A substitutional silver impurity at the gold site (Ag_Au) (site 2 of 3) in Sr2Au4ZnAl3 (space group P-4m2, no. 115) (x_Ag = 25%) was studied in DFT (LDA), where its density of electronic states g(E) within roughly 0.4 eV on either side of the Fermi level equals 0.510 states/eV per atom.
Ag3Al5 (space group P-4m2) was studied in DFT-r2SCAN, where its density of electronic states g(E) within roughly 0.4 eV on either side of the Fermi level equals 0.351 states/eV per atom.
Within DFT-PBEsol, a substitutional calcium impurity at the strontium site (Ca_Sr) in Sr3Ni4Cu4 (space group I-42m, no. 121) (sublattice concentration 1/9) (remark: doubtful: the average over energy may be far from the value at the Fermi level itself, and can even change the other way) is found to have a density of electronic states g(E) within roughly 0.4 eV on either side of the Fermi level of 0.766 states/eV per atom.
Within r2SCAN+SOC, neutral carbon in an interstitial position (C_i) in Ta3Pd (space group Pm-3n, no. 223) (supercell of 32 atoms) is found to have a density of electronic states g(E) within roughly 0.4 eV on either side of the Fermi level of 0.854 states/eV per atom.